First-principles data

* cubic Cu7O12Sr (Im-3, #204): MACE-MPA-0 (machine-learned potential) G_VRH 54.34 GPa, polycrystalline Young's modulus (Hill) 145.8 GPa, stiffness matrix element C11 223.8 GPa, stiffness matrix element C12 117.7 GPa, stiffness matrix element C44 55.23 GPa, Poisson's ratio (Voigt–Reuss–Hill average) 0.341
* rhombohedral CdHgSTe (R3m, #160), -2% isotropic strain within the (0001) plane: PBEsol lowest optical-branch frequency at the BZ center (negative for an imaginary mode) 23.05 cm^-1